DFT results

With r2SCAN+rVV10, we obtain for a wurtzite Al$_{0.67}$Sc$_{0.33}$N(0001) capacitor with short-circuited Ir(111) electrodes (8 cation planes thick, ordered alloy with zigzag chains of the rarer cation, fcc Ir strained to fit the film, abrupt single-domain model, polarized from bottom to top, with one N vacancy in the outermost layer at the top interface, one per 55 Å², neutral cell, planes counted from the interface that the polarization points away from) (remark: not checked against measurements) a defect-induced band-edge shift in cation plane 1 (referenced to E$_{F}$) of -0.06 eV, a defect-induced band-edge shift in cation plane 2 (referenced to E$_{F}$) of -0.17 eV, a defect-induced band-edge shift in cation plane 3 (referenced to E$_{F}$) of -0.29 eV, a defect-induced band-edge shift in cation plane 4 (referenced to E$_{F}$) of -0.42 eV, a defect-induced band-edge shift in cation plane 5 (referenced to E$_{F}$) of -0.51 eV and a defect-induced band-edge shift in cation plane 6 (referenced to E$_{F}$) of -0.55 eV.